Crystal; Symmetry; Theory; Elastic tensor component C44 [GPa]; Polycrystalline Poisson's ratio ν (Hill average); Polycrystalline longitudinal sound velocity [km s⁻¹]; Shear sound speed (polycrystalline) [km s⁻¹]; Debye temperature from elastic constants [K]
Cd2HgZn2Se5; R3m; Stillinger-Weber (force field); 21.45; 0.300; 3.911; 2.089; 235.6
TaSi2C3; P63mc; MACE-MPA-0 (machine-learned potential); 65.16; 0.294; 6.968; 3.763; 548.6
trigonal MgZn₅S₄Se₂; P3m1, #156; PET-OMat-S (machine-learned potential); 22.67; 0.303; 4.926; 2.619; 311.9
rhombohedral Mg₂LaTaO₆; R3̄, #148; SevenNet-0 (machine-learned potential); 61.00; 0.297; 6.316; 3.393; 477.9
cubic ScNbRuFe; F4̄3m, #216; DFT (PBEsol); 69.96; 0.308; 6.192; 3.262; 442.2
tetragonal NbRuCo₂; P4/mmm, #123; PET-OMat-S (machine-learned potential); 150.8; 0.282; 6.162; 3.396; 478.6
tetragonal RbLiSe; P4/nmm, #129; PET-OMAD-S (machine-learned potential); 11.75; 0.238; 3.386; 1.984; 221.7
trigonal CaSn₂Te₃; P3̄m1, #164; PET-OMat-S (machine-learned potential); 35.20; 0.256; 3.541; 2.028; 208.7
trigonal MgCd₄ZnSe₆; P3m1, #156; PET-MAD-S 1.6 (machine-learned potential); 15.31; 0.341; 3.781; 1.859; 206.2
trigonal SrCuO₆I; P312, #149; SevenNet-0+D3(BJ) (machine-learned potential); 38.51; 0.328; 5.092; 2.575; 358.1
Sc3CuGa5; P-62m; PET-OMat-S (machine-learned potential); 71.70; 0.252; 5.135; 2.958; 377.1
rhombohedral Ti₂CuAl₃; R3̄m, #166; MACE-MPA-0 (machine-learned potential); 73.79; 0.245; 7.196; 4.180; 555.8